Crystal; Symmetry; Case; Method; Remark; Result
TiMo3Se7Te; P1; Bi substituting for Se (site 3 of 7), 1 in 14; r2SCAN+D3(BJ); -; substitution energy E_sub 2.1 eV
Cu3Au-type MnNi3; -; Ru at the Ni position (RuNi), 1 in 24; r2SCAN; doubtful; substitution energy E_sub 0.9 eV
SnGe4Si9; R3m; neutral Ge vacancy defect (VGe) (next to 1 Ge and 3 Si), 42-atom cell; PBEsol; -; density of states within about 0.4 eV of the Fermi energy 0.163 states/eV per atom
NbMoSe2Te2; Cm; -; rev-vdW-DF2; -; density of states within about 0.2 eV of the Fermi energy 0.737 states/eV per atom